{"compound": "α-cristobalite SiO2(101) surface with 4.9 single silanols/nm²", "system": "etch step (*O)3Si(NH2) + HF(g) + H2O(g) → (*O)2SiF(NH2) + *OH + H2O(g) (HF breaking the Si-O back bond, with H2O as the proton's relay), 1.63 nm² surface cell", "method": "HSE06-D3(BJ)//r2SCAN+rVV10 with a ωB97M-V cluster correction", "remark": "not checked against measurements", "energy of co-adsorption of both molecules prior to reaction (exothermic negative) [eV]": -1.23, "ΣE(isolated products) − ΣE(isolated reactants) [eV]": 0.30, "ΔE (separated reactants → adsorbed products) [eV]": -0.21}